Computed values

At the r²SCAN level, RhPd4Zn5 [P4/mmm] (+3% uniaxial strain along [001]) shows a cell volume per atom of 14 Å3/atom.